First-principles data

| Formula | Symmetry | Case | Functional | Remark | Result |
|---|---|---|---|---|---|
| titanium trialuminide (TiAl3) | C2/m | Sc_Ti, 1 in 9 | PBEsol | doubtful: it relaxed to a cell whose proportions differ from the given one's by over 8% | energy of substitution 0.28 eV |
| W3Mo2Ni | Amm2 | (010) surface plane, 9.7 Å film | HSE06 | - | calculated E_gap 0.00 eV |